Task: estimate the rev-vdW-DF2 result for AlH(iPr-amd) adsorbed on Cu(111) (iPr-amd: N,N'-diisopropylacetamidinate).
Answer: shortest adsorbate-to-substrate Al–Cu bond distance 2.45 Å, shortest adsorbate-to-substrate H–Cu bond distance 1.65 Å, Al–C bond length in the adsorbate 2.35 Å, length of the longest C-C bond within the adsorbed species 1.53 Å, longest Al-N bond length in the adsorbate 1.94 Å and longest C-N bond length in the adsorbate 1.46 Å